First-principles data

With r2SCAN+rVV10, we obtain for Al2 Bi1 La1 O6 [P4₂/mcm] (remark: doubtful: it includes the strain energy of another functional's geometry) an energy relative to the I-42m order of 3.484 meV/atom.
Calculations on Na2SrSiS4 [P-42c] with SCAN (remark: doubtful: it includes the strain energy of another functional's geometry) yield an energy relative to the I-42m order of 117.3 meV/atom.
Calculations on Ag2 Na1 P1 S4 [I-4] with DFT-PBE (remark: doubtful: it includes the strain energy of another functional's geometry) yield an energy relative to the I-42m order of 41.36 meV/atom.
Calculations on Zn4Se2TeS [Amm2] with Stillinger-Weber (force field) yield an energy relative to the I-42m order of 19.83 meV/atom.
Calculations on O6 Pb1 Sr1 Ti2 [P4/mmm] (P4/mmm atomic arrangement with 67% mixed pairs) with WC (remark: doubtful: it includes the strain energy of another functional's geometry) yield an energy relative to the I-42m order of 0.150 meV/atom.
Calculations on Cd1 In2 Se4 [C2] with HSEsol (remark: doubtful: it includes the strain energy of another functional's geometry) yield an energy relative to the I-42m order of -3.906 meV/atom.
Calculations on Li3 Sb1 Te4 [Pmm2] with PET-OMat-S (machine-learned potential) yield an energy relative to the I-42m order of 90.76 meV/atom.
With rigid-ion Morse (force field), we obtain for ordered Mg₀.₂₅Zn₀.₇₅O [Amm2] an energy relative to the I-42m order of 0.756 meV/atom.